Q: What does DFT-r2SCAN give for Hf2TaTiV4Ge4 (space group Amm2)?
A: The excess enthalpy over a mechanical mixture of Cmcm HfTiV₂Ge₂ and Cmcm HfTaV₂Ge₂ is -10.50 meV atom⁻¹.

Q: What does DFT (LDA) give for Cs₆Li₉S₂Br₁₃ (space group P1, #1) (middle dopant pair) (remark: doubtful: it includes the strain energy of another functional's geometry)?
A: The energy of the pair relative to the two isolated defects is -2.282 eV.

Task: estimate the MGGAC result for Sc₄MoWO₁₂ (space group Amm2, #38).
Answer: electron effective mass 2.48 mₑ

Task: estimate the DFT-PBEsol result for the (010) surface of Sc2Ni2Zn (space group Immm) (7.7 Å film).
Answer: γ_surf 1.93 J m⁻²

Task: estimate the DFT-PBEsol result for RbEuO2 (space group R-3m).
Answer: density of electronic states g(E) within roughly 0.4 eV on either side of the Fermi level 1.093 states/eV per atom, spin polarization ratio near the Fermi energy 100 % and highest spin moment of any atom 6.084 Bohr magnetons

Q: What does DFT-r2SCAN give for CaLa₂In₉ (space group P4/mmm, #123)?
A: The unit-cell edge length a is 4.739 Å and the c-axis lattice parameter is 14.29 Å.

Task: estimate the DFT-HSE06 result for a neutral Ti-on-Pd antisite in TiPd4 (space group I4/m) (30-atom cell).
Answer: density of electronic states g(E) within roughly 0.4 eV on either side of the Fermi level 0.583 states/eV per atom

Task: estimate the DFT-HSE06 result for substitutional Au on the Zn site (AuZn) (next to 4 Se) in HgZnSeTe (space group P-4m2, #115) (1 out of 8).
Answer: calculated widest gap in the density of states around E_F 0.338 eV, calculated energy of the lowest unoccupied state relative to the highest occupied state 0.000 eV, total magnetic moment per cell 1 Bohr magnetons and highest spin moment of any atom 0.215 Bohr magnetons

Task: estimate the DFT-PBEsol result for the neutral Li interstitial (Liᵢ) in Ca₆GeO₈ (space group Fm-3m, #225) (30-atom simulation cell) (remark: doubtful).
Answer: total magnetic moment per cell 0.377 Bohr magnetons and highest spin moment of any atom 0.070 Bohr magnetons

Task: estimate the optB88-vdW result for substitutional Bi on the Sb site (BiSb) in HgSb₂ (space group P-3m1, #164) (Bi doping level: 8.33%).
Answer: density of electronic states g(E) within roughly 0.4 eV on either side of the Fermi level 0.336 states/eV per atom

Task: estimate the r2SCAN+D3(BJ) result for Mg₄Al₃GaS₁₀ (space group Cm, #8).
Answer: average distance d_avg from Ga to the 4 nearest atoms 2.303 Å and average distance d_avg from Al to the 4 nearest atoms 2.278 Å

Q: What does PET-OMAD-S (machine-learned potential) give for substitutional Li on the Ge site (LiGe) (site 4 of 4) in SnGe₂Te₃ (space group Cm, #8) (1 out of 12)?
A: The substitution energy is -1.39 eV.